DFT results

When Nb₆Ni₁₆Ge₃As₄ (I4/mmm, no. 139) is calculated with DFT-r2SCAN, the formation energy is -0.4 eV per atom.